First-principles data

LaAg₂Bi₂ [No. 63], compare: mixture by LDA against the same mixture relaxed again => LDA energy relative to the mixture of competing phases 29 meV/atom
Mg₂NbN₃(101̄) surface [No. 14] by r2SCAN => ionization potential 4.6 eV
BaTi₃Nb₄O₁₇ [No. 63] by r2SCAN => formation enthalpy -3.1 eV/atom
Sc₅Te₂(001) surface [No. 63] by r2SCAN => specific surface energy 0.9 J/m2
FeCoSi₂(101̄) surface [No. 4] by r2SCAN => vacuum work function 5.0 eV
Sc5CuIn3 [P63/mcm], (11-20) surface by r2SCAN+rVV10 => vacuum work function 4.0 eV
Sr₇CoRh₈Te₈O₄₈ [No. 1] by HSE06 => density 5.45 g cm⁻³, energy above the convex hull of competing phases 5 meV/atom
BiSbTe [Pnma], neutral Te vacancy by r2SCAN+rVV10 => vacancy-induced change in total magnetic moment 0.00 μ_B